{"formula": "HfCu2Si2", "sg": "No. 139", "case": "Pb_Si, on 1 of 10 sublattice sites", "xc": "r2SCAN", "substitution energy [eV]": 2.75}
{"formula": "magnesium nitride", "sg": "No. 194", "case": "C_N (5-fold site), on 1 of 28 sublattice sites", "xc": "r2SCAN", "net spin moment of the cell [μB]": 1, "largest spin moment on one atom [μB]": 0.510}
{"formula": "Ti2NbSn", "sg": "No. 40", "xc": "r2SCAN", "volume [Å³ per atom]": 18.1}
{"formula": "tantalum pentoxide", "sg": "No. 65", "case": "Bi_Ta, x_Bi = 25%", "xc": "HISS+SOC", "calculated widest gap near the Fermi level [eV]": 3.736, "calculated gap between filled and empty levels [eV]": 3.736, "experiment": "undoped Ta2O5 (phase not stated): band gap = 3.85 eV (crystalline)"}
{"formula": "NbW3Se7Te", "sg": "No. 156", "xc": "optB86b-vdW", "density of states within about 0.4 eV of the Fermi level [states/eV per atom]": 0.284}
{"formula": "Zn2InSb2", "sg": "P-3m1", "xc": "TASK", "density of states within about 0.2 eV of the Fermi level [states/eV per atom]": 0.304}
{"formula": "Y4Ru3Ni", "case": "(100)-oriented slab, parent-cubic {110} orientation, thickness of about 7 Å, with replacement of the outermost nickel by platinum", "xc": "HSE06", "calculated band gap [eV]": 0.00}
{"formula": "Ba2LaRh", "sg": "P4/nmm", "case": "(100) surface, 12.3 Å film", "xc": "vdW-DF-cx", "remark": "doubtful: it includes the strain energy of another functional's geometry", "surface energy [J/m²]": 0.84}
{"formula": "Ni2CuAl", "sg": "I-4m2", "case": "(100) surface, 7.1 Å film", "xc": "r2SCAN", "density of states within about 0.2 eV of the Fermi level [states/eV per atom]": 0.717}
{"formula": "SiGeBi6O14", "sg": "C2", "xc": "r2SCAN", "density [g/cm³]": 8.861, "mean distance to the nearest neighbour [Å]": 2.043, "lattice constant a [Å]": 10.45, "lattice constant b [Å]": 7.645, "lattice constant c [Å]": 7.409, "β of the conventional cell [°]": 90.30}
{"formula": "Cu4Ge2Te5Se", "sg": "No. 1", "xc": "r2SCAN", "density [g/cm³]": 5.971, "mean distance to the nearest neighbour [Å]": 2.496, "lattice constant a [Å]": 6.907, "lattice constant b [Å]": 7.186, "lattice constant c [Å]": 7.212, "mean distance from Se to its 4 nearest neighbours [Å]": 2.414}
{"formula": "ordered Hf0.5Zr0.5Si(110) surface", "sg": "No. 123", "case": "13.3 Å thick film", "xc": "r2SCAN", "remark": "doubtful", "density of states within about 0.2 eV of the Fermi level [states/eV per atom]": 0.280}